Simulation summary

At the r2SCAN+U level, Li2FeV(PO4)2 [P21/m] shows a Fe 3d orbital occupancy per atom of 6.2, a centroid of the occupied Fe 3d PDOS (E<sub>VBM</sub> = 0) of -4.35 eV, a V 3d orbital occupancy per atom of 3.5, a centroid of the occupied V 3d PDOS (E<sub>VBM</sub> = 0) of -0.81 eV, a P 3p orbital occupancy per atom of 1.1 and a centroid of the occupied P 3p PDOS (E<sub>VBM</sub> = 0) of -8.11 eV.
According to r2SCAN+U, Na4TlCu3F12 [Im-3] has a Tl 6s orbital occupancy per atom of 1.9, a DOS-weighted average of E − E<sub>F</sub> over occupied Tl 6s states of -1.78 eV, a Tl 6p orbital occupancy per atom of 0.4, a DOS-weighted average of E − E<sub>F</sub> over occupied Tl 6p states of -2.52 eV, a Cu 3d orbital occupancy per atom of 8.9 and a DOS-weighted average of E − E<sub>F</sub> over occupied Cu 3d states of -3.17 eV.
At the r²SCAN level, Nb9Co4Ge [I4/mcm] shows a Ge 4p orbital occupancy per atom of 2.9 and a DOS-weighted average of E − E<sub>F</sub> over occupied Ge 4p states of -3.75 eV.
At the r²SCAN level, Na<sub>2</sub>AcCrH<sub>8</sub> [#164] shows an Ac 6d orbital occupancy per atom of 1.8, a centroid of the occupied Ac 6d PDOS (E<sub>VBM</sub> = 0) of -2.01 eV, an Ac 5f orbital occupancy per atom of 0.4, a centroid of the occupied Ac 5f PDOS (E<sub>VBM</sub> = 0) of -1.52 eV, a Cr 3d orbital occupancy per atom of 4.9 and a centroid of the occupied Cr 3d PDOS (E<sub>VBM</sub> = 0) of -1.57 eV.
According to r²SCAN, CaYPt10 [Pmmm] has an Y 4d orbital occupancy per atom of 1.8, a DOS-weighted average of E − E<sub>F</sub> over occupied Y 4d states of -3.29 eV, a Pt 5d orbital occupancy per atom of 9.0 and a DOS-weighted average of E − E<sub>F</sub> over occupied Pt 5d states of -3.38 eV.
At the r²SCAN level, Co2NdB2 [#139] shows a Nd 5d orbital occupancy per atom of 2.1, a DOS-weighted average of E − E<sub>F</sub> over occupied Nd 5d states of -2.92 eV, a Co 3d orbital occupancy per atom of 7.8, a DOS-weighted average of E − E<sub>F</sub> over occupied Co 3d states of -2.37 eV, a B 2p orbital occupancy per atom of 2.5 and a DOS-weighted average of E − E<sub>F</sub> over occupied B 2p states of -3.40 eV.
At the r²SCAN level, Zr<sub>2</sub>Pt<sub>3</sub>Au<sub>3</sub> [#155] shows a Zr 4d orbital occupancy per atom of 3.0, a DOS-weighted average of E − E<sub>F</sub> over occupied Zr 4d states of -3.08 eV, a Pt 5d orbital occupancy per atom of 9.0, a DOS-weighted average of E − E<sub>F</sub> over occupied Pt 5d states of -3.51 eV, an Au 5d orbital occupancy per atom of 9.6 and a DOS-weighted average of E − E<sub>F</sub> over occupied Au 5d states of -4.98 eV.
According to r2SCAN+rVV10, In4GaBr5 [I4/m] has an In 5s orbital occupancy per atom of 1.9, a centroid of the occupied In 5s PDOS (E<sub>VBM</sub> = 0) of -3.11 eV, an In 5p orbital occupancy per atom of 0.9, a Ga 4s orbital occupancy per atom of 1.9, a centroid of the occupied Ga 4s PDOS (E<sub>VBM</sub> = 0) of -3.61 eV and a Ga 4p orbital occupancy per atom of 1.0.
According to r²SCAN, Pr<sub>3</sub>CoGe<sub>2</sub> [#62] has a Ge 4p orbital occupancy per atom of 3.1 and a DOS-weighted average of E − E<sub>F</sub> over occupied Ge 4p states of -1.99 eV.
According to r2SCAN+rVV10, NbTeI3 [P2/c] has a Nb 4d orbital occupancy per atom of 4.1, a centroid of the occupied Nb 4d PDOS (E<sub>VBM</sub> = 0) of -2.62 eV, a Te 5s orbital occupancy per atom of 1.9, a centroid of the occupied Te 5s PDOS (E<sub>VBM</sub> = 0) of -11.12 eV, a Te 5p orbital occupancy per atom of 3.9 and a centroid of the occupied Te 5p PDOS (E<sub>VBM</sub> = 0) of -2.93 eV.
At the r²SCAN level, Ag<sub>2</sub>AsO<sub>4</sub> [#70] shows an O 2p orbital occupancy per atom of 5.0 and a DOS-weighted average of E − E<sub>F</sub> over occupied O 2p states of -3.79 eV.
According to r²SCAN, Sc<sub>3</sub>Zn<sub>7</sub>Ga<sub>2</sub> [#166] has a Ga 4p orbital occupancy per atom of 3.0 and a DOS-weighted average of E − E<sub>F</sub> over occupied Ga 4p states of -3.84 eV.
At the r²SCAN level, Fe<sub>2</sub>Pd<sub>8</sub>Te [#12] shows a Te 5p orbital occupancy per atom of 3.9 and a DOS-weighted average of E − E<sub>F</sub> over occupied Te 5p states of -5.16 eV.
According to r²SCAN, YBe<sub>3</sub>As<sub>3</sub> [#148] has an Y 4d orbital occupancy per atom of 1.9, an As 4s orbital occupancy per atom of 1.3, a centroid of the occupied As 4s PDOS (E<sub>VBM</sub> = 0) of -11.37 eV, an As 4p orbital occupancy per atom of 3.7 and a centroid of the occupied As 4p PDOS (E<sub>VBM</sub> = 0) of -3.28 eV.
According to r²SCAN, ZrPtIn<sub>2</sub> [#63] has a Zr 4d orbital occupancy per atom of 3.0, a DOS-weighted average of E − E<sub>F</sub> over occupied Zr 4d states of -2.23 eV, a Pt 5d orbital occupancy per atom of 8.9, a DOS-weighted average of E − E<sub>F</sub> over occupied Pt 5d states of -4.05 eV, an In 5s orbital occupancy per atom of 1.0 and a DOS-weighted average of E − E<sub>F</sub> over occupied In 5s states of -6.78 eV.
According to r²SCAN, Sc<sub>5</sub>RuIn<sub>2</sub> [#55] has a Sc 3d orbital occupancy per atom of 1.8, a DOS-weighted average of E − E<sub>F</sub> over occupied Sc 3d states of -1.53 eV, a Ru 4d orbital occupancy per atom of 7.5, a DOS-weighted average of E − E<sub>F</sub> over occupied Ru 4d states of -2.14 eV, an In 5s orbital occupancy per atom of 1.3 and a DOS-weighted average of E − E<sub>F</sub> over occupied In 5s states of -5.96 eV.